Computed values

## amorphous-phase InGaZnO4, O atom (bonded to 1 In, 1 Ga and 2 Zn at 1.83 to 2.32 Å), defect-free, melt-quenched sample 4
HSE06 on r²SCAN geometries results
remark: such values missed their lab check; a learned potential made the glass
nuclear quadrupole coupling constant C_Q of ¹⁷O: -2.95 MHz

## amorphous indium gallium zinc oxide with an atomic ratio of In:Ga:Zn = 2:1:1, O atom (bonded to 2 In and 2 Ga; 3.88 Å from the defect) at interstitial H (charge -1; as a hydroxyl; nearest metals In at 2.8 Å, In at 2.8 Å, In at 2.9 Å, In at 3.0 Å and In at 3.1 Å)
DFT (r2SCAN) results
remark: such values missed their lab check; a learned potential made the glass; it may ionize in a larger cell; metals trap two of the electrons, and in HSE06 such forms are almost never as stable as charge +1; includes a lasting rearrangement of the glass
nuclear quadrupole coupling constant C_Q of ¹⁷O: -3.54 MHz
quadrupolar asymmetry parameter ηQ: 0.13

## amorphous In-Ga-Zn oxide (In:Ga:Zn = 1:1:2), O atom (bonded to 1 In and 3 Zn; 3.19 Å from the defect) at interstitial H (charge -1; as H on metal; nearest metals Ga at 1.7 Å, In at 1.9 Å, Zn at 2.7 Å, In at 3.1 Å and Zn at 3.2 Å)
HSE06 on r²SCAN geometries results
remark: such values missed their lab check; a learned potential made the glass; usually not the lowest form at this charge
nuclear quadrupole coupling constant C_Q of ¹⁷O: 2.36 MHz

## amorphous oxide of In and Zn in the atomic ratio 1:2, O atom (bonded to 1 In and 3 Zn; 3.21 Å from the defect) at an O vacancy holding one H (charge -1; as H on metal; the missing O was bonded to 1 In and 2 Zn; nearest metals Zn at 1.8 Å, Zn at 2.0 Å, In at 2.2 Å, In at 3.2 Å and Zn at 3.3 Å)
DFT (r2SCAN) results
remark: such values missed their lab check; a learned potential made the glass; it may ionize in a larger cell; metals trap two of the electrons, and in HSE06 such forms are almost never as stable as charge +1
nuclear quadrupole coupling constant C_Q of ¹⁷O: -2.48 MHz
quadrupolar asymmetry parameter ηQ: 0.44